formula & system & theory & remark & result \\
\hline
hydrogen interstitial defect in amorphous In-Ga-Zn oxide of metal composition In:Ga:Zn = 1:3:6 & 154-atom sample no. 4 & r2SCAN + transition-state theory & a learned potential made the glass; not checked against measurements & proton diffusivity relative to that of the deuteron at 100 °C 1.8; proton diffusivity relative to that of the deuteron at 200 °C 1.6 \\
H_i in amorphous InGaZnO$_{4}$ with a low mass density of 4.75 g/cm³ & 168-atom sample no. 6 & r2SCAN + transition-state theory & a learned potential made the glass; not checked against measurements & proton diffusivity relative to that of the deuteron at 100 °C 3.7; proton diffusivity relative to that of the deuteron at 200 °C 2.5; proton diffusivity relative to that of the deuteron at 300 °C 2.0; proton diffusivity relative to that of the deuteron at 400 °C 1.8 \\
hydrogen interstitial defect in amorphous In-Ga-Zn oxide of metal composition In:Ga:Zn = 3:1:1 & 168-atom sample no. 2 & r2SCAN + transition-state theory & a learned potential made the glass; not checked against measurements & proton diffusivity relative to that of the deuteron at 100 °C 2.1; proton diffusivity relative to that of the deuteron at 200 °C 1.9 \\